Computed values

1. aqueous cleavage of the Si-O bond of Si(OH)2-O in the ring Si(OH)2O(Si(OH)2O) (a cluster model of strained SiO2) by HF2⁻, 1 M etchant, 3 more waters treated explicitly, associative channel: ωB97M-V/C-PCM//B3LYP-D4 (remark: this method missed its lab check) activation free energy at 25 °C (largest rise from the reactants or any earlier minimum) 16.9 kJ/mol, log10 of the pseudo-first-order Eyring rate constant per bond in s⁻¹ at 25 °C and 1 mol/L etchant 9.8
2. gas-phase dissociative ionization e⁻ + MoCl3(OMe) → MoCl2(OMe) + Cl⁺ + 2 e⁻: ωB97M-V//ωB97X-D3(BJ) (remark: not checked against measurements) thermochemical reaction threshold ΔE(0 K) 16.31 eV
3. the reaction RuO4* → RuO3* + O* on Al-terminated RuAl(100) precovered with 16.7 O per nm², 1.07 nm² cell: harmonic transition-state theory on r²SCAN+rVV10//rev-vdW-DF2 (remark: the same calculation in rev-vdW-DF2 missed its lab check on clean surfaces' barriers; the surface itself rearranges; the layer rearranges into a lower form than its reference; an adsorbed state may be short-lived; the layer has a lower arrangement that the search missed; may include the slab's own magnetism; may be too fast, as any rise to the separated fragments isn't counted; a reactant or product has no intact minimum) log10 k_b (s⁻¹ per site, unit coverages) at 300 °C -11.0
4. free-standing HfO2 slab (parent phase: polar orthorhombic Pca21, orientation: (101), cation layers: 8), polar axis [001], coverage of 1 H2O per 36 Å² on each face, with 1 H⁺ per 36 Å² shifted from the positive face to the negative face: PBEsol on r²SCAN+rVV10 geometries (remark: not checked against measurements; sensitive to the arrangement of H) vacuum level on the side the polarization points toward minus that on the opposite side -0.22 eV
5. beta-Si3N4, vacancy–B defect pair (VN–BSi), charge +2, Cs symmetry, local vibrational mode: the only one, mainly a stretch of N-B: r²SCAN (remark: may lie within the host's longitudinal optical band) fraction of the mode's kinetic energy localized on the defect's B atom 0.47, fraction of the mode's kinetic energy on one N atom 1.47 Å from the defect B atom 0.23, proportion of the vibrational mode's kinetic energy carried by an N neighbour 1.50 Å away from the B of the defect (greater share of 2 such neighbours) 0.03, fraction of the mode's kinetic energy on an N atom 1.50 Å from the defect's B (smaller fraction of 2 such atoms) 0.03, vibration angle of the defect's B atom with respect to the c-axis 89 degrees
6. SiI3CH3 on Si-terminated NbSi2(10-12): rev-vdW-DF2 (remark: this method missed its lab check; an adsorbed state has a lower form, perhaps behind a barrier) chemisorption or physisorption energy (negative if bound) -0.78 eV, formation energy ΔE_f with respect to gaseous CH4, SiH4, HI and H2 -2.74 eV
7. hydroxylated m-ZrO2 (001) surface, bridging OH density 7.5 nm⁻², etch step *Zr + *OH + HF(g) → *Zr-F + H2O(g) (HF turning OH into H2O), 1.07 nm² slab cell: HSE06-D3(BJ)//r²SCAN+rVV10 (remark: not checked against measurements; a better way to the gas may need less) max_(i<j) (E_j − E_i) along the reaction path, including desorption 0.54 eV
8. O-vacancy defect in low-density a-InGaZnO4 (4.75 g cm⁻³), structure 3, 168 atoms per cell, E_F = E_C, μ = ½E(O2): HSE06 (remark: a learned potential made the glass; not checked against measurements) ΔE_f of the most stable configuration among the sites, q = +2 2.66 eV, ΔE_f of the most stable configuration among the sites, q = 0 2.32 eV
9. oxygen interstitial (O_i) in amorphous In-Zn oxide with In:Zn = 1:2, at a site where it rests at charge 0 as a peroxide ion, with O bonded to In at 2.18 Å, In at 2.23 Å, In at 2.32 Å, and O bonded to Zn at 2.02 Å, Zn at 2.05 Å, Zn at 2.27 Å: DD-PBE0 (remark: a learned potential made the glass; not checked against measurements, and a related check on crystals missed; one site in one model; includes a lasting rearrangement of the glass) (0/2-) transition level below the conduction band 0.85 eV, (0/2-) transition level above the valence band 1.76 eV
10. polar orthorhombic (Pca21) HfO2 with Al on 6.25% of the cation sites, Ti on 3.12% of the cation sites and compensating vacancies on 1.56% of the O sites, stress-free, one quasi-random Hf29Al2TiO63 cell: HSE06 (remark: not checked against measurements; uncertain, as one strain is very soft) bulk modulus (Voigt–Reuss–Hill average) 183 GPa, Hill average of the shear modulus, μ_H 84 GPa
11. W (Im-3m), pure shear stress on the (110) plane in the [1-11] direction: r²SCAN (remark: not checked against measurements) engineering shear strain at peak shear stress 17.5 %
12. gas-phase reaction Rh(OAc)3 + H2 → RhH(OAc)2 + AcOH: PBE0-D3(BJ) (remark: not checked against measurements) enthalpy change of the reaction at 298 K 11.2 kJ/mol, entropy of reaction at 298 K and 1 bar 59 J/(mol K)
13. an isolated pair of neutral Si and Lu atoms, lowest electronic state found, relative to the separate atoms: scalar-relativistic CCSD(T) (remark: not checked against measurements) pair interaction energy at an interatomic distance of 1.1 Å 76.20 eV, pair interaction energy at an interatomic distance of 1.2 Å 48.94 eV, pair interaction energy at an interatomic distance of 1.3 Å 31.60 eV, pair interaction energy at an interatomic distance of 1.4 Å 20.49 eV, pair interaction energy at an interatomic distance of 1.5 Å 13.25 eV, pair interaction energy at an interatomic distance of 1.6 Å 8.416 eV
14. anion dissociation (NO3⁻ → NO2⁻ + O, gas phase), parent molecule: the neutral radical of the nitrato ligand: ωB97M-V//ωB97X-D3(BJ) (remark: not checked against measurements) fragmentation energy at 0 K 3.83 eV
15. Cu (Fm-3m), Ru_Cu at the ISF on the (111) plane: r²SCAN Bader charge of Ru at the site nearest the fault plane -0.24 e, d_NN(Ru), site closest to fault plane 2.554 Å, ruthenium Bader net charge away from the fault (bulk-like site) -0.24 e, distance between Ru and its closest neighboring atom, far from the fault 2.556 Å, relaxation volume far from the fault 3.0 Å3
16. gas-phase reaction Zr(OMe)4 + H2O → Zr(OH)(OMe)3 + MeOH: PBE0-D3(BJ) magnitude of the imaginary vibrational frequency at the first-order saddle point 771 cm^-1, transition-state O-H bond length (bond being broken) 1.214 Å, transition-state Zr-O bond length (bond being broken) 2.187 Å, d(O-H) of the forming bond in the transition state 1.184 Å, d(Zr-O) of the forming bond in the transition state 2.224 Å
17. hydrogen interstitial (H_i) in amorphous In-Ga oxide with In:Ga = 1:1, charge +1, H bonded to an O whose neighbours are Ga at 2.03 Å, Ga at 2.10 Å, In at 2.31 Å, next O at 2.14 Å from the H: r²SCAN (remark: a learned potential made the glass; this method's wavenumbers just missed their lab check) harmonic O–H stretch wavenumber 3605 cm^-1, length of the O–H bond 0.971 Å, Bader charge of H 0.58 e
18. CH2 adsorbed on bare Si(100), with buckled dimers (p(2×2)), coverage 0.85 per nm², intact: RPBE-D3//r²SCAN+rVV10 (remark: the same calculation in r2SCAN+rVV10 missed its lab check) E_slab+ads − E_slab − E_ads,free -4.54 eV
19. AlH(CH3)2(ads) → Al(CH3)2(ads) + H(ads) on RhAl(110) with mixed Al/Rh termination: r²SCAN+rVV10//rev-vdW-DF2 (remark: the same calculation in rev-vdW-DF2 missed its lab check; a bond is so stretched that an adsorbate may be little more than its pieces) forward barrier E_a,fwd, referenced to the adsorbed reactant 0.05 eV
20. manganese cluster (n = 6) on a bare AlN(10-10) substrate, unreacted with the surface: rev-vdW-DF2 (remark: the same calculation in r2SCAN+rVV10 missed its lab check; a larger cell may hold a lower, longer shape) energy of the heaped or upright form less the flat-lying form -0.12 eV
21. clean C54-TiSi2(001), reaction BuSH → C4H9S* + H* (by C-H scission; BuSH = butanethiol), in-plane cell area 1.57 nm²: optB88-vdW//r²SCAN+rVV10 (remark: not checked against measurements; other bonds change too; the slab has a lower form) E(adsorbed products) − E(separated reactants) -0.64 eV
22. Ta4N3 (I4/mmm), Ru replacing Ta (RuTa), ordered alloy, most stable of the symmetry-inequivalent sites: RPBE on r²SCAN geometries (remark: not checked against measurements) dissolution energy of Ru with elemental bulk Ru and Ta as reference states 2.20 eV
23. Sc-doped rutile TiO2 with 2 Sc replacing Ti and 1 O vacancy per 8 formula units, (110) layer lattice-matched by strain to MoO2, lowest in energy of the arrangements tried, Cm space group, parent rutile cell axes with a ≤ b: PBEsol (remark: the same calculation in r2SCAN+rVV10 missed its lab check; for one orientation of the dopants; r2SCAN+rVV10 missed a lab check of how strain shifts anatase's soft mode; undoped rutile TiO2 comes out much too soft) wavenumber of the soft transverse optical phonon polarised along a 172 cm^-1, wavenumber of the soft transverse optical phonon polarised along b 172 cm^-1, soft TO mode frequency for E ∥ c 351 cm^-1, Δε_soft/ε_ion along a 0.32, Δε_soft/ε_ion along b 0.33, soft-mode fraction of the ionic dielectric constant along c 0.59
24. Nb:Hf0.5Zr0.5O2, tetragonal P42/nmc, 12.5% cation-site substitution with 3.12% cation-site vacancies as charge compensation, relaxed lattice parameters and positions (zero stress), one Zr14Hf13Nb4O64 SQS, no configurational averaging: r²SCAN+rVV10 (remark: the tetragonal cell is distorted, and is tetragonal only on average) crystal density 7.788 g cm⁻³, effective frequency of the polar phonons 214 cm^-1
25. a-SiO2 with an OH site density of 4.1 sites/nm², (diisopropylamino)silane adsorbed, in-plane cell area 1.45 nm²: transition-state theory on ωB97M-V//r²SCAN+rVV10 (remark: not checked against measurements; one patch of a glass that a learned potential made; the reference surface relaxed to a lower form; the slab has a lower form) Arrhenius desorption activation energy of the intact molecule at 250 °C 1.00 eV, log10(k_des/s⁻¹) for molecular desorption at 150 °C 7.4, log10(k_des/s⁻¹) for molecular desorption at 250 °C 9.7, log10(k_des/s⁻¹) for molecular desorption at 350 °C 11.3, log10(k_des/s⁻¹) for molecular desorption at 450 °C 12.4
26. gaseous Y(MeCp), name: (methylcyclopentadienyl)yttrium: B2GP-PLYP-D3(BJ)//ωB97X-D3(BJ) (remark: not checked against measurements; a ground state's spin is unsure) vertical IP 5.45 eV, AIE 5.41 eV, vertical electron affinity EA_v 0.22 eV
27. Ir(111) with a quarter monolayer of O adsorbed at fcc hollows in a (2×2) pattern, Si atom (in C6H14NSi; bonded to N, and to O and 2 Ir of the surface) of reacted SiH3(NiPr2) (split into C6H14NSi (on Ir and O), 2 × H (on Ir) and OH (with O from the slab, with no bond to the surface)), coverage 0.98 × 10¹⁴ cm⁻²: r²SCAN ΔSCF on r²SCAN+rVV10 geometries (remark: not checked against measurements; other products may be lower) ΔE_B(Si 2p3/2) relative to Si bound to 3 H and N in gaseous SiH3(NiPr2), after adding the work function Φ of the adsorbate-free surface -0.17 eV, initial-state part of the Si 2p3/2 shift (relative to Si bonded to 3 H and N in gaseous SiH3(NiPr2), after adding the adsorbate-free surface's work function) 2.51 eV, final-state (screening) part of the Si 2p3/2 shift (relative to Si bonded to 3 H and N in gaseous SiH3(NiPr2), after adding the adsorbate-free surface's work function) -2.68 eV
28. V_O + N near the interface of a-Al2O3 on bixbyite In2O3(001), 0.0 Å away from interface 1, within the bixbyite In2O3: r²SCAN (remark: one site in one model; includes a wider rearrangement of the stack; the same calculation in HSE06 missed its lab check) thermodynamic charge transition level ε(+3/+2) above the valence-band maximum of bixbyite In2O3 0.76 eV, thermodynamic charge transition level ε(+3/0) above the valence-band maximum of bixbyite In2O3 0.71 eV, thermodynamic charge transition level ε(+2/0) above the valence-band maximum of bixbyite In2O3 0.68 eV
29. AlCl3 adsorbed on fluorinated bixbyite In2O3(111), with 10.1 F per nm², coverage 0.56 per nm², intact: r²SCAN+rVV10 (remark: one of several forms of this termination; a bond of the surface opens) shortest Cl-In bond length between adsorbate and surface 2.67 Å, shortest Al-F bond length between adsorbate and surface 1.72 Å, largest Al-Cl bond length change upon adsorption 0.116 Å
30. a free-standing (011) film of 8 cation layers cut from polar orthorhombic (Pca21) Hf0.5Zr0.5O2, polar axis c, Hf and Zr in alternate planes, with 1 NH3 taken up on each face per 37 Å² cell: LDA on r²SCAN+rVV10 geometries (remark: not checked against measurements; it may have no barrier to the lower form; sensitive to the arrangement of H; only metastable) vacuum level on the side the polarization points toward minus that on the opposite side -1.92 eV
31. gaseous Al(CH2CHCH2)Cl2, at 10 Pa with 100 Pa N2 as the bath gas: unimolecular rate theory on r²SCAN-D4//PBE0-D3(BJ) (remark: the same calculation in ωB97M-V missed its lab check on main-group rates) log₁₀ k_uni,tot (s⁻¹), upper bound for one-step decomposition at T = 100 °C -12.2, log₁₀ k_uni,tot (s⁻¹), upper bound for one-step decomposition at T = 200 °C -6.9, log₁₀ k_uni,tot (s⁻¹), upper bound for one-step decomposition at T = 300 °C -3.4, log₁₀ k_uni,tot (s⁻¹), upper bound for one-step decomposition at T = 400 °C -0.7, T at which k_uni,max = 0.01 s⁻¹ (upper bound, all one-step unimolecular decomposition channels) 350 °C
32. gas-phase reaction Mo2O4I4 → 2 MoO2I2: CCSD(T)//PBE0-D3(BJ) (remark: not checked against measurements) dissociation enthalpy ΔH_diss at 298 K 31.8 kJ/mol